DFT results

tetragonal BeNH (space group No. 129), carriers: electrons; a model fitted to full electron-phonon transport (PBEsol, on bands fitted to HSE06's); maximum n-type power factor (direction-averaged, from a model fitted to full matrix elements) 26 μW/(cm K²)